Calculated properties

1. low-cristobalite SiO2 (101) facet terminated by single silanols at 4.9/nm², surface O atom (bonded to Si, and to B of the adsorbate; 0.3 Å below the adsorbate-free surface's top heavy atom) beside the adsorbed product of the step B-O-H* + HfCl4 → B-O-HfCl3* + HCl (earlier: BCl3 binds at O-H and loses Cl as HCl, then H2O replaces the grafted group's Cl with OH, releasing HCl (twice)), areal coverage of 0.61 per square nanometer: r²SCAN on r²SCAN+rVV10 geometries (remark: the product may have lower forms) Bader charge on O in the ground state -1.62 e, Bader charge of O with the core hole (hole charge included) -0.90 e
2. m-HfO2, scandium on the hafnium site, q = -1: r2SCAN O Bader charge (mean of 2 atoms, 2.1 Å from defect centre) -1.29 e, mean Bader charge on the 2 O atoms in the lower-valued of 2 groups at 2.2 Å from the defect centre -1.35 e, partial charge q from Bader analysis of one O atom 2.2 Å away from the defect center, the higher in signed value of 2 types there -1.29 e, O Bader charge (mean of 2 atoms, 2.3 Å from defect centre) -1.35 e, Bader charge of one Hf atom 3.3 Å from the defect center 2.64 e, Hf Bader charge (mean of 5 atoms, 3.4 Å from defect centre) 2.65 e
3. bare, unpassivated (0001) surface of the α polymorph of Al2O3, surface O atom (bonded to 3 Al, and to Cl of the adsorbate; 0.1 Å below the adsorbate-free surface's top heavy atom) beside reacted Cl2 (split into Cl (on O) and Cl (on Al)), areal coverage of 0.73 per square nanometer: r²SCAN on r²SCAN+rVV10 geometries (remark: other products may be lower; less sure, as electrons probably drifted into a level that the hole pulls down) Bader charge of O with the core hole (hole charge included) -0.74 e